compound; space group; theory; result
Ir4Cu; I4/m; WC; density of states within about 0.4 eV of the Fermi level 0.939 states/eV per atom
RbAgSe; P63/mmc; GAM; volume 32.8 Å³ per atom